Simulation summary

spin-polarized r2SCAN+rVV10 on geometries relaxed without spin run on short-circuited TiB2(0001)/Pca2_1-Hf0.5Zr0.5O2(001)/TiB2(0001) heterostructure with each electrode terminated by its Ti plane, idealized single-domain stack with sharp interfaces, ordered alloy film of 8 cation planes, its in-plane lattice imposed on TiB2 (AlB2 prototype), polarization taken as the change from cubic fluorite (remark: the same calculation in HSE06 missed its lab check; a band edge is near the Fermi level in r2SCAN+rVV10, so carriers may spill into the film; electrons in the film probably pin an interface's barrier) finished: electron Schottky barrier height with polarization pointing toward the interface = 0.11 eV
rev-vdW-DF2 run on the reaction cyclo[C(CH)CHCHCHCH]* → CHCHCHCHCCH* on Hf/N-terminated HfN(100) (remark: this method missed its lab check) finished: barrier height from the adsorbed reactant to the transition state = 1.45 eV
DFT-HSE06 run on V_O carrying 2 extra H atoms near the SiO2 interface with the polar faces of GaN, 1.4 Å inside the a-SiO2 layer, measured from interface 2 with the N-face (000-1) of GaN (remark: one site in one model; the passivant doesn't stay bonded at the defect; a nearby site is lower; a lower state of another sort isn't counted; includes a wider rearrangement of the stack; this method missed its lab check) finished: trap energy ET − EV for the +4/+2 transition, with respect to the GaN valence band = 1.11 eV
DFT-HSE06 run on baddeleyite (zirconium oxide), complex formed by a vacant O site and substitutional La on the Zr site, charge -2, spin 1/2, on the O site with 3 Zr at a mean 2.09 Å, about C1 symmetry, nucleus: O with 3 Zr at 2.06 to 2.14 Å, 3.72 Å from the atom with the most spin finished: ¹⁷O principal hyperfine coupling constant (smallest in magnitude) = -12.0 MHz, intermediate-magnitude principal value of the ¹⁷O hyperfine tensor = -12.4 MHz, largest-magnitude principal value of the ¹⁷O hyperfine tensor = -20.6 MHz, A_iso^core(¹⁷O) = 1.91 MHz